HfH(cyclo[CCHCHCHCH])CpCl adsorbed on Hf/N-terminated HfN(100) was studied in RPBE//rev-vdW-DF2 (remark: the same calculation in rev-vdW-DF2 missed its lab check), where its formation energy relative to Hf(s), CH4(g), HCl(g) and H2(g) equals 8.64 eV.
Cu(CF2C(O)CHC(CF3)O) adsorbed on Al/Cu-terminated η2-CuAl(001) (axes b < c < a) was studied in r2SCAN+rVV10//rev-vdW-DF2 (remark: the same calculation in rev-vdW-DF2 missed its lab check), where its energy of formation from Cu(s), H2O(g), CH4(g), HF(g) and H2(g) equals 8.29 eV.